Calculated properties

SevenNet-0 (machine-learned potential) predicts that monoclinic Si₆Ge₂CSn₃ (Cm, #8) (remark: doubtful: it relaxed to a cell whose proportions differ from the given one's by over 8%) has a bulk elastic modulus of 55 GPa. DFT-PBE gives cubic ordered In₀.₇₅Ga₀.₂₅N (P4̄3m, #215) a bulk elastic modulus of 131 GPa. MACE-MPA-0 (machine-learned potential) predicts that orthorhombic IrNiSi₂ (Pmn2₁, #31) has a bulk elastic modulus of 191 GPa. PET-OMat-S (machine-learned potential) predicts that Cd4Hg2S3Se3 (P3m1) has a bulk elastic modulus of 47 GPa. PET-OMat-S (machine-learned potential) predicts that monoclinic ordered HgIn₀.₅Ga₁.₅Se₄ (C2, #5) has a bulk elastic modulus of 29 GPa. DFT-PBEsol gives GaAl3As2P2 (Pm) a bulk elastic modulus of 78 GPa. DFT-PBE gives tetragonal ordered BeSi₀.₅Ge₀.₅As₂ (I4̄, #82) a bulk elastic modulus of 73 GPa. PET-OMAD-S (machine-learned potential) predicts that hexagonal MoRuN₂ (P6₃/mmc, #194) has a bulk elastic modulus of 321 GPa.